First-principles data

tetragonal NbNi (P4/nmm) by r²SCAN → density of electronic states g(E) within roughly 0.4 eV on either side of the Fermi level 0.665 states/eV per atom
damiaoite (PtIn₂), +1.5% uniaxial strain parallel to [110] by r2SCAN+SOC → density of electronic states g(E) within roughly 0.2 eV on either side of the Fermi level 0.371 states/eV per atom, ⟨vF⟩ 11.29 10⁵ m/s, strain energy 1.385 meV atom⁻¹, σ (uniaxial, tension positive) 1.371 GPa
rhombohedral KGaH (R3̄m) by HSE06 → calculated bandgap 0.00 eV
cubic HfPdCuIn (F4̄3m), (110) plane strained biaxially by +4.5%, remaining dimensions unchanged by SevenNet-l3i5 (machine-learned potential) (remark: without LO-TO splitting) → highest-frequency Γ mode without LO–TO splitting 143 cm^-1
tetragonal VPO₅ (P4/nmm) by HSE06+D3 (remark: doubtful: two programs disagree under rVV10) → frequency of the lowest Γ-point optical mode (negative values denote imaginary frequencies) 67.91 cm^-1
trigonal ordered CrS₁.₅Se₀.₅ (P3m1) by LDA → frequency of the lowest Γ-point optical mode (negative values denote imaginary frequencies) 25.06 cm^-1
tetragonal ordered Sr₀.₅Ca₀.₅O (P4/mmm) by LDA → mean atomic volume 14.9 Å³/atom
tetragonal PtRhIn₂ (P4/mmm) by HSE06 → mean atomic volume 16.9 Å³/atom
cubic ZrPt₇ (Fm3̄m) by TM → heat of formation -0.48 eV atom⁻¹
trigonal SrAg₂Te₂ (P3̄m1), in the CaAg₂Te₂ lattice by SCAN → calculated bandgap 1.29 eV
monoclinic SrCdH₂O₂F₂ (Pm), in the CaCdH₂O₂F₂ lattice by HSE06 → calculated bandgap 5.17 eV
rhombohedral V₂Cu₂C (R3̄m), in the V₂Pd₂C lattice by rMS-RPBEl → density of electronic states g(E) within roughly 0.2 eV on either side of the Fermi level 0.797 states/eV per atom